| Crystal | Symmetry | System | Theory | Remark | Result |
|---|---|---|---|---|---|
| L12 ScGa3 | Pm-3m | r2SCAN structure | LAK + Boltzmann transport with a constant relaxation time | the same calculation in r2SCAN missed its lab check on Hall coefficients for a constant mean free path | ordinary Hall coefficient for ωcτ ≪ 1 at 295 K (RH < 0 for electrons) -3.13 ×10⁻¹⁰ m³/C |
| Tl₂Pd₃S₂ | R3̄m | geometry optimized at the r²SCAN level | r2SCAN + SOC + Boltzmann transport with a constant mean free path | the same calculation in r2SCAN missed its lab check; a component's sign depends on the scattering that is assumed | 295 K ordinary Hall coeff. (low field, B along a, − for electrons, + for holes) -9.51 ×10⁻¹⁰ m³/C; ordinary part of the weak-field Hall coefficient at 295 K for H//c (RH < 0 if electron-like) -2.14 ×10⁻¹⁰ m³/C; ordinary RH at 295 K (low-field limit, directional average, negative if electron-like) -7.05 ×10⁻¹⁰ m³/C |
| Ag₂BaGe₂ | I4/mmm | geometry optimized at the r²SCAN level | HSE06 + Boltzmann transport with a constant mean free path | the same calculation in r2SCAN missed its lab check | 295 K ordinary Hall coeff. (low field, B along a, − for electrons, + for holes) 0.493 ×10⁻¹⁰ m³/C; ordinary part of the weak-field Hall coefficient at 295 K for H//c (RH < 0 if electron-like) -0.015 ×10⁻¹⁰ m³/C; ordinary RH at 295 K (low-field limit, directional average, negative if electron-like) 0.323 ×10⁻¹⁰ m³/C |
| NiPt₂Ge | Fmmm | lattice parameters a < b < c | r2SCAN + Boltzmann transport with electron-phonon scattering | this method missed its lab check on Hall coefficients for a constant mean free path; may not be converged | 295 K ordinary Hall coeff. (low field, B along a, − for electrons, + for holes) 0.402 ×10⁻¹⁰ m³/C; ordinary Hall coefficient R0 at 295 K in a weak field parallel to b (negative for electron-like carriers) -10.5 ×10⁻¹⁰ m³/C; ordinary part of the weak-field Hall coefficient at 295 K for H//c (RH < 0 if electron-like) -11.7 ×10⁻¹⁰ m³/C; ordinary RH at 295 K (low-field limit, directional average, negative if electron-like) -7.25 ×10⁻¹⁰ m³/C; phonon-limited Hall mobility at 295 K from direction-averaged transport coefficients 15 cm2/V·s |